{"compound": "SiI adsorbed on Co/Si-terminated CoSi(100)", "method": "optB88-vdW//rev-vdW-DF2", "remark": "the same calculation in rev-vdW-DF2 missed its lab check; some starts fell apart, so it may be short-lived", "formation energy (gas-phase references: SiH₄, HI, H₂) [eV]": -1.92}
{"compound": "reaction Rh(cod)(Cp)* → Rh(cyclo[CCHCHCHCH])(cod)* + H* on Rh(111) precovered with 5.1 H per nm²", "system": "1.57 nm² cell, cod: 1,5-cyclooctadiene", "method": "r2SCAN+rVV10//rev-vdW-DF2", "remark": "the same calculation in rev-vdW-DF2 missed its lab check on clean surfaces' barriers; the barrier may be too high, as the path starts above the reactants' lowest state; the slab's lower magnetic state isn't used", "forward activation barrier from the adsorbed reactant [eV]": 0.55, "difference in gas-referenced transition-state energy between the covered and clean surfaces (covered − clean) [eV]": 0.06}
{"compound": "the reaction acac* + O* → CH3C(O)CC(CH3)O* + OH* on Mo(110)", "system": "acac: acetylacetonate", "method": "harmonic transition-state theory on rev-vdW-DF2", "remark": "this method missed its lab check on barriers", "log10 of the site-normalized forward rate constant in s⁻¹ at unit coverages, 200 °C": -2.0, "log10 of the site-normalized forward rate constant in s⁻¹ at unit coverages, 300 °C": 0.7, "log10 of the site-normalized forward rate constant in s⁻¹ at unit coverages, 400 °C": 2.6, "log10 of the backward rate constant in site⁻¹ s⁻¹ at 300 °C and unit coverages": 5.1}
{"compound": "amorphous In-Ga-Zn oxide (In:Ga:Zn = 5:1:6)", "system": "In atom (bonded to 6 O at 2.10 to 2.25 Å), defect-free, quenched sample 1", "method": "r2SCAN with semicore states", "remark": "such values missed their lab check, which had only other elements; a learned potential made the glass", "C_Q(¹¹⁵In) [MHz]": -101}